Calculated properties

Within HSE06, GaCsS<sub>2</sub>-mC16 is found to have a calculated electronic band gap of 4.36 eV.
MnNiK<sub>2</sub>Cl<sub>6</sub> (P4/mmm, #123) was studied in r2SCAN+U, where its largest local moment equals 4.40 μ_B, its magnetic polarization J equals 0.00 T and its E(lowest non-FM order) − E(FM) equals -94 meV per magnetic atom.